## MnSb2Se5 (P-1)
r2SCAN+rVV10 results
volume per atom: 26.3 Å³ per atom

## Sc6Ir2B (P21/c, No. 14)
r2SCAN results
magnetic moment: 0.00 μB per atom